Calculated properties

- potassium nickel phosphate (KNiPO$_{4}$) [Pna2$_{1}$, #33]: r²SCAN energy of the first peak relative to the first inflection point 5.3 eV